We ran r2SCAN on tetragonal Co2CuNi (No. 119) and found that its density of states within about 0.2 eV of the Fermi level is 0.828 states/eV per atom, its mean Fermi velocity is 2.952 10⁵ m/s, its spin polarisation near the Fermi level is -69.44 % and its largest spin moment on one atom is 1.992 μB.
When tetragonal Co3Ru3TiW (No. 115) is calculated with PBEsol, the volume is 12.5 Å³ per atom.